δ-ZnCl2(100), ligand transfer Cl* + HCOOH → HCOO* + HCl, which hands HCOO to a top Zn atom (originally bonded to 4 Cl), 1.82 nm² cell | transition-state theory on r2SCAN+rVV10 (remark: this method missed its lab check on barriers; a lower path may exist) | log10 of the rate of passing over the activation barrier in s⁻¹ per available site, gas reactant at 1 Torr, 150 °C: -5.2 | log10 of the rate of passing over the activation barrier in s⁻¹ per available site, gas reactant at 1 Torr, 250 °C: -4.0 | log10 of the rate of passing over the activation barrier in s⁻¹ per available site, gas reactant at 1 Torr, 350 °C: -3.1 | log10 of the surface reaction rate constant in s⁻¹ at 150 °C, from the adsorbed state: 0.8 | log10 of the surface reaction rate constant in s⁻¹ at 250 °C, from the adsorbed state: 3.0 | log10 of the surface reaction rate constant in s⁻¹ at 350 °C, from the adsorbed state: 4.5
Heusler Cu2ZrAl (Fm-3m), (111) top surface, current along [10-1], single crystal with fully diffuse surfaces | r2SCAN + a Boltzmann size-effect model (remark: not checked against measurements; its bulk resistivity comes from a calculation that missed its lab check) | ρ(295 K) of a square wire, w = h = 5 nm: 43.9 μΩ-cm | ρ(295 K) of a square wire, w = h = 10 nm: 29.6 μΩ-cm | ρ(295 K) of a square wire, w = h = 20 nm: 22.8 μΩ-cm
amorphous phase of In-Ga-Zn-O with 3:1:2 cation stoichiometry, O vacancy (charge +1; the missing O was bonded to 2 In and 1 Ga; nearest metals Ga at 1.7 Å, In at 2.2 Å, In at 2.4 Å, Ga at 3.2 Å and Zn at 3.4 Å) | HSE (remark: not checked against measurements; a learned potential made the glass; it may ionize in a larger cell) | Eq − ½(E_(q−1) + E_(q+1)) (> 0: charge state q never stable): 1.39 eV
otherwise clean Si(001)-2×1, with its top three layers of Ge, reaction Cl* + H* → HCl(g) (recombinative desorption) at neighbouring atoms of two dimers in one row (Ge-Cl and Ge-H), 2.36 nm² simulation cell | transition-state theory on r2SCAN+rVV10 (remark: this method missed its lab check on barriers; a state with two lone dangling bonds may have a lower, spin-polarized form; the products lie above the transition state) | log10(k/s⁻¹) at 400 °C: 3.6 | log10(k/s⁻¹) at 600 °C: 5.7 | log10(k/s⁻¹) at 800 °C: 7.1 | log10(k/s⁻¹) at 1000 °C: 8.0
self-trapped holes (a peroxide at charge +2) in amorphous InGaZnO4 of low density (5.53 g/cm³), on atoms within a few Å of an O site at the top of the valence band, originally bonded to Ga at 1.95 Å, Zn at 1.97 Å, Zn at 2.04 Å, Zn at 2.08 Å | HISS (remark: a learned potential made the glass; not checked against measurements, and a related check on crystals missed; one site in one model) | E_CBM - E(2+/0): 1.95 eV | E(2+/0) - E_VBM: 1.32 eV
wurtzite AlN with La on 33.3% of the cation sites, (0001) film at +1% biaxial strain, one quasi-random Al32La16N48 cell | r2SCAN+rVV10 | mean in-plane Born effective charge of Al (plane normal to c): 2.64 e | mean transverse (Born) effective charge Z*T of Al for displacement and polarization along c: 2.74 e | mean in-plane Born effective charge of La (plane normal to c): 3.84 e | mean transverse (Born) effective charge Z*T of La for displacement and polarization along c: 3.93 e | mean in-plane Born effective charge of N (plane normal to c): -3.04 e | mean transverse (Born) effective charge Z*T of N for displacement and polarization along c: -3.14 e
clean ruthenium (0001) surface, bis(diethylamino)silane adsorbed, 1.57 nm² periodic slab, gas held at 10 Pa | transition-state theory on optB88-vdW//r2SCAN+rVV10 (remark: not checked against measurements) | log10(equilibrium coverage) of the molecularly adsorbed species at 250 °C, as a fraction of sites and with reactions neglected: -1.6
system of two uncharged Ir atoms in free space, lowest state found, impact parameter b = 0, vs. Ecm | scalar-relativistic CCSD(T) (remark: not checked against measurements; lacks spin-orbit coupling, which matters here; less sure, as one determinant describes the pair poorly) | minimum internuclear distance at a collision energy of 1 eV: 1.807 Å
gas-phase dissociative ionization e⁻ + AcOMe → CH3C(O)OCH2⁺ + H + 2 e⁻, parent molecule: methyl acetate | r2SCAN-D4//ωB97X-D3(BJ) | 0 K thermochemical threshold energy: 11.30 eV
amorphous Al2O3 film on amorphous SiO2, O atom (bonded to 1 Si at 1.73 Å and 2 Al at 1.83 to 1.85 Å; 4.2 Å from the defect's centre; 1.3 Å into the amorphous Al2O3 from the interface) at an O vacancy with added H (charge -1; 1.2 Å into the amorphous Al2O3 from the interface) in a stack | HSE (remark: one small model of the interface; atoms move off their sites) | oxygen partial atomic charge (IAO scheme, ground state): -0.88 e
hexamethyldisiloxane adsorbed on hydroxylated α-Al2O3(0001), with 15.3 bridging OH per nm², 0.73 intact molecules per nm² | rev-vdW-DF2//r2SCAN+rVV10 (remark: not checked against measurements) | adsorption energy E_ads (negative = exothermic): -0.69 eV
Mo3Al (Pm-3n, No. 223) | RPBE on rescaled r2SCAN geometries (remark: not checked against measurements) | ballistic conductance per cross-sectional area of the bulk crystal for [100] transport at 300 K: 0.564 ×10¹⁵ S/m²
gas-phase dissociative ionization e⁻ + SiCl2(NMe3) → SiCl(NMe3) + Cl⁺ + 2 e⁻ | r2SCAN-D4//ωB97X-D3(BJ) (remark: not checked against measurements) | 0 K thermochemical threshold energy: 17.40 eV
clean tungsten (110) surface, reaction Hf(NMe2)4 → Hf(NMe2)3* + NMe2* (Hf(NMe2)4 = tetrakis(dimethylamido)hafnium) at a full inhibitor layer of methanethiol (bound by MeSH → CH3S* + ½ H2; 8.1 per nm²), less one molecule per cell,, 1.48 nm² periodic slab, gas held at 10 Pa | transition-state theory on rev-vdW-DF2//r2SCAN+rVV10 (remark: not checked against measurements; a higher saddle may lie on the way; an unconfirmed saddle; the inhibitors move aside, over an unknown barrier; the product can fall back, so it assumes a further step that takes 1 s; the reference layer relaxed to a lower form; with estimated vibrations) | log10 of the net turnover frequency in s⁻¹ at 150 °C, neglecting competing reactions: -46.6 | log10 of the net turnover frequency in s⁻¹ at 250 °C, neglecting competing reactions: -41.5 | log10 of the net turnover frequency in s⁻¹ at 350 °C, neglecting competing reactions: -38.0
the gas-phase reaction Y(iPrCp)3 → Y(iPrCp)2 + iPrCp | ωB97M(2)//PBE0-D3(BJ) (remark: not checked against measurements) | bond dissociation energy at 298 K (as an enthalpy): 404.5 kJ/mol
formation of cyclo[CH2CH2CH2CH2CHCH]* and H* from cyclo[CH2CH2CH2CH2CH2CH]* on the Ir(111) facet | optB88-vdW//rev-vdW-DF2 (remark: not checked against measurements) | ΔE_rxn (species adsorbed separately): -0.01 eV
unsupported 4-cation-layer (001) slab cleaved from ferroelectric o-ZrO2 (Pca21), P along [001], double-sided H2O adsorption (2 per face) with 1 H⁺ removed at P+ and re-adsorbed at P−, all per 27 Å² cell | r2SCAN on r2SCAN+rVV10 geometries (remark: not checked against measurements; sensitive to the arrangement of H) | E_vac at the face with positive polarisation charge referenced to E_vac at the face with negative polarisation charge: 0.38 eV
atomic O adsorbed on α-cristobalite SiO2(101) with 4.9 Cl per nm², at an adsorbate coverage of 0.61 per square nanometre | HSE06-D3//r2SCAN+rVV10 (remark: not checked against measurements; at best metastable, as a reacted form is lower in r2SCAN+rVV10; a bond of the surface opens) | adsorption energy E_ads (negative = exothermic): -0.66 eV | energy of adsorption from half an isolated O2 molecule: 2.05 eV
nitrided SiO2 on (110) silicon, Si atom (bonded to 2 O at 1.60 to 1.61 Å and 2 N at 1.69 to 1.73 Å; 0.8 Å into the amorphous SiO2 from the interface) in a stack | HSE06 ΔSCF (remark: atoms' shifts narrowly missed their lab check; one small model of the interface; the frozen core made Si's shifts 12% too large in test molecules; includes this model's interface dipole) | Si 2p CLS vs. mean BE inside the Si: 2.43 eV
pristine NiAl(110), Se atom (bonded to 2 Ni and 2 Al of the surface) of reacted H2Se (split into Se (on Al and Ni) and 2 × H (on Ni)), surface concentration Γ = 1.08 nm⁻² | r2SCAN on r2SCAN+rVV10 geometries (remark: other products may be lower) | ground-state Bader charge of Se: -0.99 e | Bader charge on Se in the core-hole state, including the charge of the hole: -0.73 e | Bader electron gain ΔN of the adsorbate in response to core ionization (overestimates the transferred charge): 0.74
pristine monolayer hexagonal BN (h-BN), free-standing, with a single ruthenium atom on it | r2SCAN+rVV10 (remark: this method missed its lab check) | adsorption energy at the most stable site, relative to the isolated atom (positive = bound): 0.89 eV | energy of the Ru atom at its global minimum site, bulk Ru as reference: 5.78 eV
ZrSi2 (Cmcm), Co on Si's site, the 4c Si site whose nearest neighbor is Si at 2.60 Å | PBEsol + defect scattering theory (remark: not checked against measurements; it's magnetic in only some functionals) | isotropic average of the dilute-limit defect resistivity per at.%: 57.0 μΩ cm per at.%
rs-Al0.75Sc0.25N doped with 12.5 cat.% Ca and compensated by V_N on 4.17% of the N sites, stress-free, Al30Sc12Ca6N46 SQS supercell, one configuration | r2SCAN+rVV10 (remark: the same calculation in HSE06 missed its lab check) | computed energy gap (counting any defect levels): 1.38 eV
adsorbed SiH on the (111) surface of nickel, periodic surface cell of 0.85 square nanometres | optB88-vdW//rev-vdW-DF2 (remark: not checked against measurements; at best metastable in rev-vdW-DF2; lies above a mixture of thinner and denser layers in rev-vdW-DF2) | mean formation energy per adsorbate at 16.5 per nm², against SiH4(g) and H2(g): -0.24 eV